{"formula": "c-BN (110)/Ti2AlC interface", "xc": "r2SCAN", "interfacial energy σ [J/m2]": 1.70}
{"formula": "film of BAs (110) on BeS (110)", "xc": "r2SCAN+rVV10 with HSE06 band edges", "valence band offset (BAs relative to BeS) [eV]": 2.56}
{"formula": "film of Pb2O3 (100) on CuAlSe2 (110)", "xc": "r2SCAN+rVV10 with HSE06 band edges", "valence band offset (Pb2O3 relative to CuAlSe2) [eV]": -1.19, "conduction band offset (Pb2O3 relative to CuAlSe2) [eV]": -1.51}
{"formula": "tetragonal YSi2 (001)/AgCuS (010) interface", "xc": "r2SCAN+rVV10", "remark": "this method failed a lab check: work of separation", "work of separation (WoS) [J/m2]": 1.37}
{"formula": "TaY deposited on a-HfO2", "xc": "r2SCAN with HSE06 band edges", "remark": "a learned potential made the glass; doubtful", "p-type barrier height [eV]": 4.562}
{"formula": "Ge replacing Al or Ga at the interface of Al0.5Ga0.5As grown on GaAs(001)", "case": "areal density 1.56 × 10¹⁴ cm⁻²", "xc": "HSE06", "energy to transfer the dopant from the GaAs interior to the interface [eV]": -0.04, "energy to transfer the dopant from the Al0.5Ga0.5As interior to the interface [eV]": 0.02, "partitioning energy (bulk Al0.5Ga0.5As minus bulk GaAs) [eV]": -0.06}
{"formula": "Zr on Ge(111)", "xc": "r2SCAN with HSE06 band edges", "n-type barrier height [eV]": 0.49, "p-type barrier height [eV]": 0.17}
{"formula": "Hf3Ge2 (110)/MgAs4 (101) interface", "xc": "r2SCAN+rVV10", "remark": "this method failed a lab check: work of separation", "work of separation (WoS) [J/m2]": 2.28}